Calculations on a surface O atom (bonded to H and Si, and to Fe of the adsorbate; donating an H bond to O; 0.3 Å below the adsorbate-free surface's top heavy atom) beside the adsorbed product of the step Fe(CO)5 → Fe(CO)4* + CO on α-cristobalite SiO2(101) slab with single (Q3) silanols at a coverage of 4.9 nm⁻² (surface coverage 0.61 nm⁻²) with HSE06 ΔSCF on r2SCAN+rVV10 geometries (remark: its lab check passed, but had no case like this; the product may have lower forms; less sure, as electrons probably drifted into a level that the hole pulls down) yield a core-level O 1s binding energy (from the vacuum level of the adsorbate-free surface, calibrated to one measured line) of 538.97 eV and a core-level O 1s binding-energy shift (relative to the substrate's own line) of 1.02 eV.
With PBEsol ΔSCF on r2SCAN+rVV10 geometries, we obtain for a surface O atom (bonded to H and 2 Hf; donating an H bond to F; 0.4 Å below the adsorbate-free surface's top heavy atom) beside reacted MoF6 (split into F5Mo (on O) and F (on Hf)) on aminated (001) surface of monoclinic HfO2 with 3.8 bridging NH2 and 3.8 bridging OH groups per nm² (surface coverage 0.95 nm⁻²) (remark: its lab check passed, but had no case like this; the surface is metastable, as it has a lower form; other products may be lower) a core-level O 1s binding energy (from the vacuum level of the adsorbate-free surface, calibrated to one measured line) of 536.16 eV and a core-level O 1s binding-energy shift (relative to the substrate's own line) of 1.35 eV.